Task: estimate the LAK on r2SCAN geometries result for an O atom (bonded to 2 In and 1 Ga; 3.21 Å from the defect) at an O vacancy (charge 0; the missing O was bonded to 3 In and 1 Ga; nearest metals In at 1.7 Å, Ga at 1.8 Å, In at 2.4 Å, In at 2.6 Å and Zn at 3.3 Å) in low-density a-InGaZnO4 (ρ = 5.53 g/cm³) (remark: such values missed their lab check; a learned potential made the glass; the sign means little, as η is near 1).
Answer: quadrupole coupling C_Q of ¹⁷O -3.80 MHz